DFT results

At the PBEsol on HSE06 geometries level, Ga(Si) in β-Si3N4 (charge 0, spin 1/2, about Cs symmetry, nucleus: N with 2 Si at 1.77 Å and 1 Ga at 1.95 Å, with the most spin) shows a ¹⁴N isotropic hyperfine coupling constant of 13.5 MHz, a ¹⁴N anisotropic hyperfine constant b (A∥ = a + 2b) of 22.9 MHz, an e²Qq/h (¹⁴N) of 1.63 MHz and a site spin magnetisation (Voronoi-cell integration) of 0.466 electrons.
According to DD-PBE0 on HSE06 geometries, the Al(Ga)–N(i) pair in hexagonal GaN (charge +1, spin 1, about Cs symmetry, nucleus: N with 1 N at 1.26 Å, 1 Al at 1.90 Å and 1 Ga at 1.98 Å, part of the defect, 1.26 Å from the atom with the most spin) has a ¹⁴N isotropic hyperfine coupling constant of 8.54 MHz, a ¹⁴N anisotropic hyperfine constant b (A∥ = a + 2b) of 11.9 MHz, an e²Qq/h (¹⁴N) of -0.88 MHz and a site spin magnetisation (Voronoi-cell integration) of 0.799 electrons.